First-principles data

Task: estimate the HSE06-D3(BJ)//r²SCAN+rVV10 result for a neutral P atom on Ge's site in clean Ge(001)-2x1 with its in-plane lattice constant changed by −3.0% (periodic surface cell, 1.20 nm²) (remark: r2SCAN+rVV10 missed its lab check).
Answer: segregation energy from layer 9 to the surface layer, negative if favorable -1.02 eV, segregation energy to the 2nd atomic layer from the 9th (negative = energetically favored) -0.62 eV, segregation energy from the ninth to the third atomic layer (between the dimer rows), negative if favourable -0.21 eV, segregation energy from layer 9 to layer 3 (beneath a dimer row), negative if favorable -0.69 eV, layer-9-to-layer-4 segregation energy, inter-row position, negative values favour segregation -0.20 eV and E(layer 4, under a dimer row) − E(layer 9) -0.58 eV

Task: estimate the PBE0-D3(BJ) on r²SCAN+rVV10 geometries result for the reaction Al-O + H2O → Al-OH + H-O of one molecule with one Al-O bond in Al2SiO5 (amorphous) (avg. over 3 typical bond sites) (remark: the same calculation in r2SCAN+rVV10 missed its lab check on reaction energies; a learned potential made the glass; the search is unsure in glasses with a metal; at some sites the attacked bond doesn't fully break).
Answer: energy change on reaction, starting from the free gas and the gas-free glass (negative when favoured) 0.54 eV

Task: estimate the rev-vdW-DF2 result for CH3C(O)CHC(O)O(a) → CH3C(CH)O(a) + CO2(a) on the copper (111) surface (remark: not checked against measurements).
Answer: ΔE_rxn (species adsorbed separately) 0.18 eV

Task: estimate the r²SCAN ΔSCF on r²SCAN+rVV10 geometries result for a surface O atom (bonded to 2 Al, and to W of the adsorbate; 0.3 Å above the adsorbate-free surface's top heavy atom) beside reacted WF6 (split into F4W (on Al and O) and 2 × F (on Al)) on clean α-Al2O3(0001) (areal coverage of 0.73 per square nanometer) (remark: its lab check passed, but had no case like this; other products may be lower; less sure, as electrons probably drifted into a level that the hole pulls down).
Answer: binding energy E_b of the oxygen 1s level with respect to the vacuum level of the surface without adsorbates (calibrated to one measured line) 537.11 eV, O 1s binding energy shift relative to the substrate peak 1.78 eV and final-state contribution to the O 1s core-level shift relative to the substrate peak -0.65 eV

Q: What does scalar-relativistic r²SCAN give for an isolated neutral Si–Pt atom pair (lowest-energy electronic solution found, vs. two non-interacting atoms) (remark: not checked against measurements; lacks spin-orbit coupling, which matters here)?
A: The interaction energy at a separation of 1.5 Å is 5.499 eV, the interaction energy at a separation of 1.6 Å is 0.616 eV, the interaction energy at a separation of 1.8 Å is -4.218 eV and the interaction energy at a separation of 2 Å is -5.579 eV.

Measurements on Ti5Si3 (P63/mcm) find a formation enthalpy of -138.4 kcal/mol (298 K).
Task: estimate the rev-vdW-DF2 result for hexagonal Ti5Si3.
Answer: heat of formation -0.77 eV/atom

Task: estimate the r²SCAN on HSE06 geometries result for Sn on Si's site next to a vacancy of Si in diamond cubic Si in Fd-3m (charge -1, spin 1/2, about C2h symmetry, nucleus: Si with 4 Si at 2.36 to 2.38 Å, 6.69 Å from the atom with the most spin, mean of 2 alike) (remark: sensitive to the k-mesh).
Answer: Voronoi atomic spin population ρ -0.005 electrons

Task: estimate the PBEsol on r²SCAN+rVV10 geometries result for a free-standing (110) slab of polar orthorhombic (Pca21) HfO2 with 3 cation layers (polar axis along c, clean surfaces) (remark: not checked against measurements).
Answer: energy of the parent bulk crystal relative to the bulk monoclinic (P21/c) phase 60.0 meV per cation

Task: estimate the LAK on r²SCAN geometries result for Ge-substituted InGaZnO4 (R3m, 25% of the In sublattice, 3.1×10²¹ cm⁻³) (Ga and Zn ordered into separate layers, periodic impurities in the neutral charge state, lattice vectors from r2SCAN before doping, SOC off) (remark: not checked against measurements).
Answer: theoretical host bandgap before doping 1.981 eV

Task: estimate the DFT-PBEsol result for randomly placed Zr vacancies in ZrN in Fm-3m, No. 225 (5.8 defects per 100 lattice sites, i.e. 12% of the Zr sublattice).
Answer: N(E_F) 0.24 states/(eV atom)

Task: estimate the r²SCAN-D4//ωB97X-D3(BJ) result for gaseous EtCOOH (name: propionic acid) (remark: this method's mean absolute error is over its lab check's limit).
Answer: vertical IE 10.36 eV

Q: What does ωB97M-V//ωB97X-D3(BJ) give for the gas-phase dissociation HfCl3(O2CH)⁺ → HfCl3 + O2CH⁺ (rearranged) (remark: not checked against measurements)?
A: The dissociation energy D_0 is 2.53 eV.

Q: What does rev-vdW-DF2 give for CH3N(CH2)CH3* → N(CH3)2* + CH2* on Al-terminated Al3Ta(110) (remark: this method missed its lab check)?
A: The E_TS − E_IS, with the adsorbed reactant as initial state is 1.60 eV.

Task: estimate the PBE0-D3(BJ)/SMD//B3LYP-D4 with no outer waters result for the aqueous conversion of [Cu(C2HO4)(H2O)2] (roughly seesaw, singlet, ligand bound by 2 carboxyl O, protonated at carboxyl O) to [Cu(C2HO4)(H2O)2] (T-shaped, singlet, ligand bound by 1 carboxyl O, protonated at carboxyl O) (ligand, in any protonation state: oxalate) (remark: not checked against measurements).
Answer: standard-state Gibbs free energy change (25 °C) 3.3 kJ/mol

Task: estimate the PBEsol on HSE06 geometries result for a phosphorus atom occupying a silicon lattice site complexed with the hydrogen interstitial (P_Si–H_i) in sinoite (Si2N2O) (charge +1, spin 1/2, about C1 symmetry, nucleus: N with 3 Si at 1.71 to 1.74 Å, 2.54 Å from the atom with the most spin) (remark: this charge is never the stable one).
Answer: a_iso(¹⁴N) 6.05 MHz, b(¹⁴N) in A∥ = a + 2b 2.13 MHz, ¹⁴N NQCC -2.08 MHz and Voronoi atomic spin population ρ 0.037 electrons

Q: What does RPBE ΔSCF on r²SCAN+rVV10 geometries give for a surface Ir atom (bonded to 9 Ir, and to 2 C of the adsorbate; 1.1 Å below the adsorbate-free surface's top heavy atom; one of 2 alike) beside intact adsorbed aniline on (111) surface of iridium with 25% of its fcc hollows occupied by oxygen in a 2×2 superstructure (areal coverage of 0.98 per square nanometer) (remark: its lab check passed, but had no case like this; a bond of the surface opens)?
A: The E_B(Ir 4f7/2) (E_F = 0, calibrated to one experimental line) is 60.74 eV and the Ir 4f7/2 binding energy shift relative to the substrate peak is -0.07 eV.

Q: What does r²SCAN-D4//ωB97X-D3(BJ) give for the gas-phase dissociative ionization e⁻ + Pd(OAc)2 → Pd(OAc)⁺ + OAc + 2 e⁻ (remark: not checked against measurements)?
A: The thermochemical reaction threshold ΔE(0 K) is 11.88 eV.

Task: estimate the harmonic transition-state theory on RPBE//rev-vdW-DF2 result for the reaction Ti(C6H6)* → Ti(cyclo[CCHCHCHCHCH])* + H* on Al-terminated γ-TiAl(110).
Answer: lg(k_rev/s⁻¹) at 300 °C, site-normalised, unit coverages 1.2

Task: estimate the DFT-HSE06 result for hydrogen interstitial (H_i) in a-In-Ga-Zn-O with In:Ga:Zn = 10:1:1 (177-atom model no. 7) (remark: a learned potential made the glass; the activation energy is too high, to judge by measurements).
Answer: long-range E_m from the lowest-energy site in the +1 charge state 1.45 eV

Task: estimate the RPBE on r²SCAN+rVV10 geometries result for single Sn atom on freestanding GaSe monolayer with one Se vacancy in the top Se layer (remark: the same calculation in r2SCAN+rVV10 missed its lab check; may not be converged).
Answer: binding energy at the global-minimum site with respect to the free atom, positive if bound 1.78 eV, penetration transition-state energy vs. free atom 0.34 eV, energy change from an adatom on the pristine sheet to the most stable site -1.36 eV and energy at the top of the pass-through path measured from the adatom state on the pristine monolayer 0.75 eV

Task: estimate the HSE06 band edges on the r²SCAN+rVV10 line-up result for the TiN/o-Hf0.5Zr0.5O2/TiN stack in short circuit ((001)-oriented Pca2_1 film, Ti-terminated (111) electrodes) (8 cation layers, ordered alloy, rock-salt TiN strained to match the film, abrupt interfaces, single domain, polarization referenced to cubic fluorite) (remark: this method missed its lab check; the film became distorted at an interface).
Answer: electron SBH at the interface on the tail side of the polarization vector 1.27 eV, electron barrier height for polarization directed toward the interface 0.94 eV, depth of the valence-band maximum below the electrode Fermi level (P away from the interface) 4.46 eV and hole barrier Φ_h at the interface with positive bound polarization charge 4.80 eV

Q: What does DFT-r2SCAN give for near-interfacial V_O in an amorphous Al2O3/InGa3Zn2O8 bilayer, both layers amorphous (0.8 Å into the amorphous InGa3Zn2O8 from interface 2, total charge +1, reaction: H in the O vacancy → the vacancy + H on a nearby anion) (remark: one path at one site in one model; not checked against measurements)?
A: The E_a,fwd is 1.87 eV, the reverse barrier is 0.83 eV and the ΔE_rxn is 1.04 eV.

Task: estimate the r²SCAN ΔSCF on r²SCAN+rVV10 geometries result for a C atom (in C4H14N3Zr; bonded to 3 H and N; one of 4 alike) of the adsorbed product of the step O-Zr(NMe2)3* + NH3 → O-Zr(NH2)(NMe2)2* + HNMe2 (earlier: Zr(NMe2)4 binds at O-H and loses NMe2 as HNMe2) on (101) surface of α-cristobalite SiO2 with a single-silanol density of 4.9 nm⁻² (areal coverage of 0.61 per square nanometer) (remark: its lab check passed, but had no case like this; the product may have lower forms).
Answer: binding energy E_b of the carbon 1s level with respect to the vacuum level of the surface without adsorbates (calibrated to one measured line) 290.77 eV

Task: estimate the CCSD(T)//ωB97X-D3(BJ) result for gaseous SbH2I (name: dihydridoiodoantimony) (remark: not checked against measurements).
Answer: vertical IE 9.12 eV, adiabatic IP 9.05 eV and electron affinity (adiabatic) 1.29 eV

Q: What does LAK on r²SCAN geometries give for an O atom (bonded to 3 In; 3.07 Å from the defect) at interstitial H (charge -1; as a hydroxyl; nearest metals Ga at 2.4 Å, In at 2.8 Å, In at 2.9 Å, In at 3.1 Å and Ga at 3.1 Å) in a-In–Ga–Zn–O with cation ratio In:Ga:Zn = 3:2:1 (remark: such values missed their lab check; a learned potential made the glass; metals trap two of the electrons, and in HSE06 such forms are almost never as stable as charge +1; includes a lasting rearrangement of the glass)?
A: The C_Q (e²qQ/h) of ¹⁷O is 5.59 MHz.

Q: What does HSE06 ΔSCF on r²SCAN geometries give for a metal with a share of the trapped electrons at an O vacancy (charge 0) in amorphous In-Ga-Zn oxide (In:Ga:Zn = 3:1:2) (remark: not checked against measurements; a learned potential made the glass; some sites may ionize in a larger cell; some sites include a lasting rearrangement of the glass)?
A: The mean In 3d core-level binding-energy shift over 21 In sites (relative to the In mean in the defect-free film) is -0.45 eV, the lowest In 3d binding energy shift among 21 In sites with respect to the In average in the defect-free film is -0.86 eV, the shift in In 3d core-electron binding energy (ΔCEBE) from the In average of the film without defects, maximum of 21 indium sites is 0.02 eV, the 1-standard-deviation spread of the In 3d XPS chemical shift over the 21 sites at which that atom is indium is 0.25 eV, the ΔE_B(In 3d) relative to the In average in the defect-free film (mean of the 5 sites coordinated to 3 O) is -0.50 eV and the ΔE_B(In 3d) relative to the In average in the defect-free film (mean of the 9 sites coordinated to 4 O) is -0.45 eV.

Q: What does PBEsol + defect scattering theory give for a gallium atom occupying an aluminum lattice site (GaAl) in RuAl in Pm-3m, No. 221 (remark: not checked against measurements)?
A: The specific residual resistivity (dilute limit) is 0.359 μΩ cm per at.%.

Task: estimate the r²SCAN + transition-state theory result for interstitial H in amorphous Ga-Zn oxide (Ga:Zn = 1:5) (remark: a learned potential made the glass; the activation energy is too high, to judge by measurements).
Answer: σ(E_a) of the defect diffusivity across samples, q = +1, T = 100–400 °C 0.18 eV

Q: What does DFT-r2SCAN give for an O atom (bonded to 2 In and 1 Zn; 3.03 Å from the defect) at interstitial H (charge -1; as H on metal; nearest metals In at 1.8 Å, Zn at 2.3 Å, Zn at 2.6 Å, Zn at 2.7 Å and In at 3.2 Å) in amorphous In-Zn-O with In:Zn = 1:1 (remark: such values missed their lab check; a learned potential made the glass; usually not the lowest form at this charge)?
A: The C_Q (e²qQ/h) of ¹⁷O is 4.60 MHz and the EFG tensor asymmetry is 0.64.

Task: estimate the transition-state theory on rev-vdW-DF2//r²SCAN+rVV10 result for the reaction Mo(CO)6 → Mo(CO)5* + CO* at a full inhibitor layer of (dimethylamino)trimethylsilane (bound by SiMe3(NMe2) → SiC5H14N* + ½ H2; 2.0 per nm²), less one molecule per cell, on W(110) (clean surface) (at a gas pressure of 10 Pa, in a 1.48 nm² simulation cell) (remark: not checked against measurements; an upper limit; with estimated vibrations).
Answer: log10 of the fraction of impinging molecules that react at 250 °C 0.0

Q: What does RPBE//rev-vdW-DF2 give for the reaction CoCl2* → CoCl* + Cl* on Co/Si-terminated CoSi(100) (remark: this method puts whole depositions too far uphill)?
A: The ΔE_rxn (species adsorbed separately) is 0.29 eV.

Task: estimate the DFT-r2SCAN result for a free-standing 1.64 nm diameter [100] nanowire of CoSi2 in Fm-3m (90 atoms per repeat, as Co30Si60) (remark: this method missed its lab check on elements' work functions; partly reconstructed from the ideal cut).
Answer: work function 4.65 eV